formula	symmetry	theory	remark	formation enthalpy [eV/atom]
ZrTaS3Te	P3m1	SCAN	doubtful: it includes the strain energy of another functional's geometry	-1.10
Nb6RhPt	P4/mmm	PET-MAD-S 1.6 (machine-learned potential)	-	-0.17